Calculated properties

Compound; Space group; System; Functional; Remark; Result
adsorbed CH3C(CH2)CH2 on W(110); -; -; rev-vdW-DF2; -; "adsorbate net charge from Bader charge analysis -0.97 e; Δφ on adsorption at 1.14 nm² per adsorbate -0.66 eV; ω_max of the adsorbate (harmonic) 3004 cm^-1"
wurtzite CdS; -; Ge atom occupying a S lattice site, in the growth that favours it most, with chemical potentials relative to the elements of 0 eV for Ge and -1.57 eV for S; r2SCAN+rVV10 with HSE06 band edges; "an unsure finite-size correction; not checked against measurements"; formation energy (charge +4, Fermi level at VBM) -0.69 eV
PdPb2; I4/mcm, No. 140; r2SCAN structure; PBEsol + Boltzmann transport with a constant relaxation time; "the same calculation in r2SCAN missed its lab check on Hall coefficients for a constant mean free path; a component's sign depends on the scattering that is assumed"; "ordinary R_H (B ∥ a, B → 0, 295 K) 0.298 ×10⁻¹⁰ m³/C; normal Hall coefficient at 295 K in a weak magnetic field parallel to c (negative for n-type conduction) -2.38 ×10⁻¹⁰ m³/C; orientation-averaged normal Hall coefficient at 295 K (low field, negative for n-type conduction) -0.594 ×10⁻¹⁰ m³/C"
Sn silicate Sn-O scission by H2O2(aq) (cluster model Sn(OH)3-OSi(OH)3, no O-O scission); -; 3 further explicit waters, etchant at 1 mol/L, a path on which the metal first binds the new group; ωB97M-V/C-PCM//B3LYP-D4; "this method missed its lab check; the change with temperature is unreliable; the metal has fewer neighbors than in many solids, so may react far more easily than its film; the metal may hold too few waters; ωB97M-V's barriers on metals are below measured ones; forms with a further bridge, which can be much lower, were left out"; log10 k (Eyring, per bond, k in s⁻¹, 80 °C, 1 M etchant) 5.2
baddeleyite-type HfO2; -; interstitial Fe atom, charge -1, spin 1/2, about C1 symmetry, nucleus: O with 4 Hf at 2.18 to 2.26 Å and 1 Fe at 2.20 Å, 2.2 Å from the atom with the most spin; HSE; -; local p-channel spin population (PAW-sphere projection) 0.024 electrons
*CHNH → *CNH + *H on RuAl(100) (Al-terminated); -; -; RPBE//rev-vdW-DF2; not checked against measurements; reaction energy at infinite separation of the adsorbed species 0.83 eV
Bi-substituted 3C-SiC (F-43m, 0.926% of the C sublattice, dopant concentration 4.5×10²⁰ cm⁻³); -; periodic array of neutral dopants, at the undoped r2SCAN lattice, no spin-orbit coupling; LAK on r2SCAN geometries; not checked against measurements; "spectral weight of the unfolded band at the Fermi surface 60 %; fraction of the band's weight on bismuth at the Fermi surface 3.6 %; contribution of the replaced host atom to the band at the Fermi surface before doping 0.2 %"
amorphous In-Ga mixed oxide with a molar In-to-Ga ratio of 1:5; -; "O atom (bonded to 1 In and 2 Ga; 2.66 Å from the defect) at an O vacancy (charge 0; the missing O was bonded to 4 Ga; nearest metals Ga at 1.3 Å, Ga at 1.6 Å, Ga at 2.3 Å, Ga at 2.3 Å and Ga at 3.4 Å)"; LAK on r2SCAN geometries; "such values missed their lab check; a learned potential made the glass"; C_Q(¹⁷O) -4.69 MHz
zincblende Si0.5Ge0.5; -; interstitial F atom next to a vacancy on the Si sublattice, an ordered alloy, net spin 2 μB at charge -1 and 1 μB at charge -2; HISS; "the same atoms are lower as another defect; the spin is unsure; such values missed their lab check"; "ΔE_rel at q = -1, initial geometry q = -2 0.18 eV; S_HR in charge state -1, from the geometry of charge state -2 16; effective phonon energy ħΩ in charge state -1, along the -1/-2 configuration coordinate 12 meV; ΔE_rel at q = -2, initial geometry q = -1 0.24 eV; S_HR in charge state -2, from the geometry of charge state -1 19; effective phonon energy ħΩ in charge state -2, along the -1/-2 configuration coordinate 13 meV"
bare Ru(0001); -; "reaction Si(nBu)(OH)3 → C4H11O3Si* + H* (by C-H scission; Si(nBu)(OH)3 = butyltrihydroxysilane), 1.01 nm² cell, gas at 10 Pa"; transition-state theory on rev-vdW-DF2//r2SCAN+rVV10; "this method missed its lab check on sticking probabilities; assumes that the H is carried off; crowded by its periodic images; with estimated vibrations"; "log₁₀ of the net reaction rate per surface site (s⁻¹) at 150 °C, side reactions ignored 4.3; log₁₀ of the net reaction rate per surface site (s⁻¹) at 250 °C, side reactions ignored 4.3; log₁₀ of the net reaction rate per surface site (s⁻¹) at 350 °C, side reactions ignored 4.2; log₁₀ of the net reaction rate per surface site (s⁻¹) at 450 °C, side reactions ignored 3.7"
CH2C(O)CHCHCHCH* → CH2C(O)CHCCHCH* + H* on Rh(111); -; -; RPBE//rev-vdW-DF2; not checked against measurements; reaction energy at infinite separation of the adsorbed species 0.01 eV
aqueous conversion of [Sb(SO4)(OH)(H2O)2] (seesaw, singlet, ligand bound by 1 sulfuryl O) to [Sb(SO4)(OH)(H2O)] (seesaw, singlet, ligand bound by 2 sulfuryl O); -; "balanced by liquid water; ligand, in any protonation state: sulfate"; PBE0-D3(BJ)/SMD//B3LYP-D4 with no outer waters; not checked against measurements; standard ΔG at 25 °C -1.8 kJ/mol